r²SCAN on r²SCAN+rVV10 geometries run on α-cristobalite SiO2(101) with 4.9 single silanols per nm², C atom (bonded to 2 H, and to O and Si of the surface) of intact adsorbed CH2, coverage 0.61 per nm² (remark: at best metastable, as a reacted form is lower) finished: ground-state Bader charge of C = -0.25 e, C Bader charge (core-hole state, incl. hole charge) = -0.78 e, increase in the adsorbate's Bader electron population with the core hole (an overestimate of the charge transfer) = 0.62